Computed values

ωB97X-D3(BJ) run on reactant complex of the gas-phase ligand exchange Ni(tmeda)Cl2 + SiH3N(CH3)2 → Ni(N(CH3)2)(tmeda)Cl + SiH3Cl, triplet; tmeda: tetramethylethylenediamine finished: ΔS with respect to the free reactants at 298 K and 1 bar = -212.6 J/(mol K), Hirshfeld charge of the first reactant fragment = -0.03 e, net spin population on the first reactant fragment = 1.93
HISS + transition-state theory with r2SCAN prefactors run on oxygen vacancy in low-density amorphous InGaZnO4 (5.24 g/cm³), simulation cell of 168 atoms, sample ID 6 (remark: a learned potential made the glass; not checked against measurements; corrected for the glass's own relaxation) finished: lg(D0 / cm² s⁻¹), charge state +2, Arrhenius fit over 100–400 °C = 0.7
DD-PBE0 on HSE06 geometries run on α-gallium nitride, vacancy–calcium complex (Vac_N–Ca_Ga), charge +1, spin 1/2, about Cs symmetry, nucleus: Ga with 4 N at 1.93 to 2.03 Å, 6.27 Å from the atom with the most spin finished: ⁶⁹Ga quadrupole coupling constant = 20.0 MHz, net spin within the atom's Voronoi cell = 0.003 electrons
a collision-limit estimate on CCSD(T)//PBE0-D3(BJ) with Lindemann falloff run on gas-phase reaction AlH2(Me-amd) → AlH2 + Me-amd, Me-amd: N,N'-dimethylacetamidinate (remark: not checked against measurements; the program warned about an electronic state) finished: upper bound on the rate constant as log10(k/s⁻¹), 300 °C, 100 Pa N2 = -26.4
r2SCAN+rVV10 run on N2O adsorbed on bare monoclinic HfO2(001), coverage 0.95 per nm², intact (remark: the surface is metastable, as it has a lower form) finished: shortest bond length between an N atom of the adsorbate and an Hf atom of the surface = 2.55 angstrom, shortest bond length between an O atom of the adsorbate and an Hf atom of the surface = 2.19 angstrom, shortest bond length between an N atom of the adsorbate and an O atom of the surface = 1.39 angstrom, largest N-O bond length change upon adsorption = 0.199 angstrom, largest Δd(N-N) on adsorption = 0.107 angstrom
r2SCAN+rVV10 run on hydroxylated monoclinic ZrO2(001), with 7.5 bridging OH per nm², reaction O-Zr(C5H5)(NMe2)2* + H2O → O-Zr(C5H5)(NMe2)(OH)* + HNMe2 (co-reactant's ligand exchange; following O-H* + ZrCp(NMe2)3 → O-Zr(C5H5)(NMe2)2* + HNMe2; the grafted Zr is bonded to two O and one OH of the surface), 1.07 nm² cell (remark: this method missed its lab check on barriers; a higher saddle may lie on the way; the barrier may be largely the molecule's release from another site) finished: activation energy from the adsorbed state = 0.80 eV, transition-state energy relative to the separated reactants = -0.14 eV, ΔE‡_rev (adsorbed products → TS) = 1.19 eV
LAK on r2SCAN geometries run on heavily selenium-doped AlSb (F-43m, 1.1×10²¹ dopant atoms/cm³ on 6.25% of the antimony sites), neutral dopants in a periodic supercell, lattice constants fixed at the undoped r2SCAN+rVV10 values, without SOC (remark: not checked against measurements) finished: doping-induced energy shift of the bottom level of the split CB edge manifold = -0.133 eV, unfolded spectral weight of the lowest component of the split conduction band minimum = 66 %, doping-induced shift of the second-lowest level of the split conduction band edge = 0.114 eV, unfolding weight of the second CBM sublevel in order of increasing energy = 30 %
r²SCAN run on H diffusion along the coincidence interface of Cu(111) with C-terminated 3C-SiC(-1-1-1), 13:9 lattice match, 13.9° rotation, strains of -1.4% and -1.4% in SiC (remark: this method missed its lab check; an idealized interface) finished: ΔE_seg (reference: most stable solute site in bulk Cu, negative = segregation favored) = -0.48 eV
PBEsol ΔSCF on r2SCAN+rVV10 geometries run on bare Si(100), with buckled dimers (p(2×2)), N atom (bonded to 2 C and Zr; one of 2 alike) of intact adsorbed Zr(NEtMe)4, coverage 0.42 per nm² (remark: not checked against measurements; partly dissociated, with a bond stretched by over 18%) finished: N 1s CLS vs. N bonded to 2 C and Zr in gaseous tetrakis(ethylmethylamido)zirconium(IV) = 0.19 eV
r²SCAN run on interfacial In in the Rh(111)/SiO2(0001) coincidence interface (crystalline SiO2, α-quartz structure, O-terminated), solute occupying the most compressed Rh site, one per 0.81 nm², surface cells matched 13:4, rotated by 13.9°, SiO2 strained -1.5% and -1.5% (remark: not checked against measurements; an idealized interface, with no sites tried inside the SiO2) finished: solute binding energy relative to a substitutional site in bulk Rh, negative if bound = -0.90 eV
optB88-vdW//rev-vdW-DF2 run on reaction Ni(CO)4(g) + Al(CH3)3(g) → NiAl(s) + 3/2 C2H6(g) + 4 CO(g) (remark: this method missed its lab check, putting depositions too far uphill) finished: ZPE-uncorrected reaction energy (electronic energies only) = 0.69 eV, Gibbs free energy of reaction at 200 °C and 1 bar partial pressure of each gas = -1.30 eV, Gibbs free energy of reaction at 300 °C and 1 bar partial pressure of each gas = -1.69 eV, Gibbs free energy of reaction at 400 °C and 1 bar partial pressure of each gas = -2.08 eV
HSE run on alpha-germanium selenide (#62), niobium on the germanium site (remark: less sure for a partly filled d or f shell; a charge may not be stable) finished: (+2/+1) charge transition level above the VBM = 0.11 eV, (+2/+1) charge transition level below the CBM = 1.26 eV
RPBE-D3//r2SCAN+rVV10 run on GaEt3 adsorbed on chlorinated rutile TiO2(110), with 2.6 terminal Cl and 2.6 bridging Cl per nm², coverage 0.87 per nm², reacted: split into GaC4H10 (on Cl) and C2H5 (on O), 1 Ga-C bond opened (remark: not checked against measurements; depends on the slab's thickness; other products may be lower) finished: reactive chemisorption energy, gas-phase reference (negative = exothermic) = -1.57 eV
PBEsol at r2SCAN's lattice run on beta-silicon carbide, vacancy–nitrogen complex (Vac_C–N_C), 3C structure, net charge 0, Cs-symmetric geometry finished: mean N–Si distance (defect N to 3 Si neighbours) = 1.809 angstrom
r2SCAN+rVV10 run on h-BN monolayer, free-standing, with a 21.8° tilt grain boundary of 5- and 7-membered rings with like-atom N-N bonds, and one Pb atom, landing site when arriving from above finished: Pb Bader charge = 1.16 e, atomic moment of lead by Hirshfeld analysis = 0.00 μB, net magnetic moment (spin) = 0.0 μB, distance of closest approach between Pb and N atoms = 2.15 angstrom
r2SCAN molecular dynamics run on a-SiO2 (free OH areal density 1.4 nm⁻²), one impact of a neutral 25 eV Ne atom, incident along the normal, aimed at a point 0.1 Å from the highest Si atom, on a line that passes 1.28 Å from O at the top and 1.96 Å from H 0.1 Å above the top, slab at 0 K (remark: one trajectory, not a mean; a learned potential made the glass) finished: maximum depth d_max of Ne below the topmost host atom (negative above it) = -0.08 angstrom, minimum projectile–H separation during the impact = 2.13 angstrom, minimum projectile–O separation during the impact = 1.60 angstrom, minimum projectile–Si separation during the impact = 1.25 angstrom
PBEsol ΔSCF on r2SCAN+rVV10 geometries run on Si0.5Ge0.5(100) with Si–OH and Ge–H on every dimer, alternating sides along the dimer row, Hf atom (bonded to 4 Cl, and to O of the surface) of intact adsorbed HfCl4, adsorbed at an areal density of 0.82/nm² (remark: not checked against measurements; one random arrangement of the alloy; less sure, as electrons probably drifted into a level that the hole pulls down; less sure for a transition metal in a compound) finished: Hf 4f7/2 binding energy shift relative to Hf bonded to 4 Cl in gas-phase HfCl4 = -2.08 eV
r²SCAN run on hafnon (hafnium silicate), vanadium on the hafnium site, most favourable atomic arrangement for each defect charge (remark: the supercell may bias an open shell's anisotropy; not checked against measurements) finished: strain derivative of the defect formation energy, dE_f/dε, for biaxial tension in the (001) plane, q = -1, EF at the VBM = 68 meV/%, strain sensitivity of the defect formation energy under [100] uniaxial tensile stress, signed minimum over orientations (q = -1, Fermi level at VBM) = 9 meV/%, strain coefficient of the formation energy (tension positive) for uniaxial loading along [100] with free lateral relaxation, most positive over orientations, charge -1, Fermi level at EV = 56 meV/%
RPBE//rev-vdW-DF2 run on the reaction N2O* → NO* + N* on Mo(110) precovered with 10.7 O per nm², 1.12 nm² cell (remark: the layer rearranges into a higher form than its reference, and a lower one may exist; an adsorbed state may be short-lived; it may split as it lands; the layer has a lower arrangement that the search missed; the barrier may be far too high, as the path may not begin at the reactant's lowest pose; the barrier may be far too high, as the top wasn't joined to the reactant; no saddle, as the path falls straight to the products) finished: energy barrier of the proposed pathway from the adsorbed reactant = 0.52 eV
r²SCAN run on regular Si atom (as a self-trapping site) near the interface of SiO2 on Si3N4, 5.4 Å into the amorphous Si3N4 from interface 1, at a site bonded to 4 N, Fermi level at the VBM of amorphous Si3N4 (remark: one site in one model; not checked against measurements) finished: ΔEf for charge 0 relative to the neutral site as built = 0.00 eV
r2SCAN on r2SCAN+rVV10 geometries run on F- and NH-terminated amorphous Si3N4 (4.3 and 4.3 per nm², respectively), O atom (in O2; bonded to O, and to N of the surface) of reacted O2 (split into O (on N) and O (on Si)), adsorbed at an areal density of 0.86/nm² (remark: one small patch, and a learned potential made the glass; the surface is metastable, as it has a lower form; other products may be lower) finished: ground-state Bader charge of O = -0.25 e
r²SCAN run on amorphous mixed oxide of indium, gallium and zinc in the atomic proportions 2:1:2, O atom (bonded to 3 In and 1 Zn; 3.20 Å from the defect) at interstitial H (charge +1; as a hydroxyl; nearest metals Zn at 2.5 Å, Zn at 2.6 Å, In at 2.8 Å, In at 2.8 Å and In at 3.2 Å) (remark: such values missed their lab check; a learned potential made the glass; includes a lasting rearrangement of the glass) finished: ¹⁷O QCC (C_Q) = -2.66 MHz, EFG asymmetry parameter η = 0.72
r2SCAN+rVV10 run on rhombohedral antimony telluride (#166), tetradymite structure, tensile strain along [10-10], remaining stress components zero finished: lateral strain normal to both the tensile axis and [-12-10] at 1% elongation = -0.4 %, lateral strain normal to both the tensile axis and [-12-10] at 2.5% elongation = -1.1 %, lateral strain normal to both the tensile axis and [-12-10] at 5% elongation = -2.4 %
RPBE on r2SCAN geometries run on hexagonal niobium nitride (#187), vacancy-mediated migration of silver, substitutional on the Nb site, paired with V_Nb (remark: the same calculation in r2SCAN missed its lab check) finished: diffusion activation energy at constant vacancy concentration = 2.11 eV